DFT results

Crystal  Symmetry  System  Method  Remark  Result
Fe9Y2La  R-3m  -  PBEsol+DMFT  -  largest long-lived d-shell local moment in the paramagnetic state 1.583 μ_B; largest instantaneous d-shell magnetic moment 2.261 μ_B; quasi-particle mass in units of the bare band mass 2.993
hexagonal iron monogermanide  -  +3% uniaxial strain along [0001]  PBEsol+DMFT  -  largest long-lived d-shell local moment in the paramagnetic state 1.280 μ_B; largest instantaneous d-shell magnetic moment 2.062 μ_B; quasi-particle mass in units of the bare band mass 3.147
FePt6Pd  I4/mmm  -  PBEsol+DMFT  -  largest long-lived d-shell local moment in the paramagnetic state 3.076 μ_B; largest instantaneous d-shell magnetic moment 3.201 μ_B
Pt3Fe8Mn  P2/m  -  PBEsol+DMFT  not the ground state  largest long-lived d-shell local moment in the paramagnetic state 3.087 μ_B; largest instantaneous d-shell magnetic moment 3.383 μ_B
ZnNi8  I4/mmm  -  PBEsol+DMFT  -  largest long-lived d-shell local moment in the paramagnetic state 0.281 μ_B; largest instantaneous d-shell magnetic moment 1.025 μ_B; quasi-particle mass in units of the bare band mass 2.165
CrBi4Te7  C2/m  -1.6% biaxial strain in the (010) plane  PBEsol+DMFT  -  largest long-lived d-shell local moment in the paramagnetic state 3.995 μ_B; largest instantaneous d-shell magnetic moment 4.118 μ_B
RuTa15  Pm-3m  -  PBEsol+DMFT  -  largest long-lived d-shell local moment in the paramagnetic state 0.082 μ_B; largest instantaneous d-shell magnetic moment 1.524 μ_B; quasi-particle mass in units of the bare band mass 1.005
CuV2O6  P-1  -2.4% biaxial strain in the (001) plane, other dimensions held  PBEsol+DMFT  -  largest long-lived d-shell local moment in the paramagnetic state 0.803 μ_B; largest instantaneous d-shell magnetic moment 1.453 μ_B
V2W4C3N3  P3m1  on the lattice of Nb2W4C3N3  PBEsol+DMFT  -  largest long-lived d-shell local moment in the paramagnetic state 0.155 μ_B; largest instantaneous d-shell magnetic moment 1.781 μ_B; quasi-particle mass in units of the bare band mass 1.111
NiYGe  P63/mmc  on the lattice of LaNiGe  PBEsol+DMFT  -  largest long-lived d-shell local moment in the paramagnetic state 0.098 μ_B; largest instantaneous d-shell magnetic moment 1.004 μ_B; quasi-particle mass in units of the bare band mass 1.249
Ti3HfC3Si  R3m  +0.5% uniaxial strain along [0001]  PBEsol+DMFT  -  largest long-lived d-shell local moment in the paramagnetic state 0.065 μ_B; largest instantaneous d-shell magnetic moment 1.532 μ_B; quasi-particle mass in units of the bare band mass 1.080
MoCu2Cl6  R-3  +0.75% biaxial strain in the (0001) plane  PBEsol+DMFT  doubtful: the run may have ended in a false, metastable or unconverged electronic or spin state  largest long-lived d-shell local moment in the paramagnetic state 2.085 μ_B; largest instantaneous d-shell magnetic moment 2.548 μ_B